DFT results

rev-vdW-DF2//r²SCAN+rVV10 gives the ligand transfer F* + SiCl4 → Cl* + SiFCl3, which hands Cl to a top Si atom (originally bonded to 3 O and 1 F) on amorphous SiO2 with 4.1 F per nm² (1.45 nm² cell) (remark: r2SCAN+rVV10 missed its lab check on barriers; one patch of a glass that a learned potential made) a barrier height measured from the adsorbed state of 2.05 eV, a transition state energy with respect to the separated reactants of 1.60 eV, a reverse activation barrier relative to the adsorbed products of 1.51 eV and an overall activation barrier including product desorption (maximum energy increase from any state to a subsequent one) of 2.05 eV.
HSE06-D3(BJ)//r²SCAN+rVV10 with a ωB97M-V cluster correction predicts that the etch step (*Si)(*SiH)2SiCl + HCl(g) → (*Si)(*SiH)SiCl2 + *SiH2 (HCl breaking the Si-Si chain bond) on hydrogen-terminated silicon (110) with one Si-H bond per top-layer atom (computational cell spanning 1.25 nm² in the surface plane) (remark: r2SCAN+rVV10 missed its lab check on barriers) has a barrier height ΔE‡ above the adsorbed pre-reaction complex of 2.18 eV, a TS energy relative to isolated reactants of 1.99 eV and a ΔE‡_rev of 1.24 eV.